{"compound": "CaCoSi2O6", "space_group": "C2/c, No. 15", "method": "PBEsol", "minimum first-shell distance around Ca [Å]": 2.318, "longest Ca–neighbour distance in the first coordination sphere [Å]": 2.661}